First-principles data

Calculations on substitutional Sn on the Sb site (site 2 of 2) in Ga6P3AsSb2 (space group P3m1, #156) (1 in every 6 substituted) with HSE06 hybrid DFT (remark: doubtful: it includes the strain energy of another functional's geometry) yield a substitution energy of 0.83 eV.
Calculations on a nanosheet of Pd2GeO6 (space group C2/m, #12) (3-layer slab) with rVV10 yield a conduction-band effective mass of 1.02 m_0.
Calculations on the (11-20) surface of LuLaO2 (space group R-3m) (10.1 Å film) with r2SCAN meta-GGA yield a surface energy γ of 1.48 J/m2.
Calculations on the (11-20) surface of Ca2LaN2 (calcium lanthanum nitride) (space group R-3m, #166) (3.7 Å thick) with HSE06 hybrid DFT (remark: doubtful: it includes the strain energy of another functional's geometry) yield a surface energy γ of 0.58 J/m2.
With v2-sregTM, we obtain for the (111) surface of K2NiF6 (potassium nickel fluoride) (space group Fm-3m, #225) (14.0 Å thick) a computed band gap of 2.35 eV.
With DFT (PBEsol), we obtain for BaSiTe3(100) surface (space group P-1, #2) (11.3 Å thick) an E_vac − E_VBM of 4.48 eV.
With r²SCAN+rVV10, we obtain for intermetallic PdNi3Ga3Al (space group R3, #146) a near-Fermi-level density of states (DOS, window half-width ≈ 0.4 eV) of 0.343 states/eV per atom.
Calculations on K2IBr3 (space group C2/m) with WC yield a maximum phonon frequency at Γ (simulation cell) of 186.8 cm^-1.